| formula | space group | system | theory | remark | ΔE_sub [eV] |
|---|---|---|---|---|---|
| orthorhombic germanium disulfide | Fdd2, no. 43 | selenium substituting for germanium (Se_Ge) (site 1 of 2), 1 out of 12 | vdW-DF-C09 | doubtful: it includes the strain energy of another functional's geometry | 2.15 |
| Ruddlesden-Popper Ba2ZrO4 | I4/mmm, no. 139 | calcium substituting for zirconium (Ca_Zr), 1 out of 5 | r2SCAN | - | 7.35 |
| tetragonal TiIrPt2 | P4/mmm, no. 123 | nickel substituting for platinum (Ni_Pt), 1 out of 16 | PET-OMat-S (machine-learned potential) | - | 0.47 |
| cubic K2Pt | Fm-3m, no. 225 | cesium substituting for potassium (Cs_K), 1 out of 16 | r2SCAN | - | -0.07 |